Calculated properties

* pristine (100) surface of TiN, reaction InMe3 → C3H8In* + H* (by C-H scission, with the H going to the surface's N; InMe3 = trimethylindium), cell footprint 1.16 nm²: r2SCAN+rVV10 transition-state Bader charge of the reacting Ti atom 1.89 e, transition-state Bader charge of the reacting N atom -1.74 e, transition-state Bader charge of the reacting C atom -0.80 e, transition-state Bader charge of the reacting H atom 0.36 e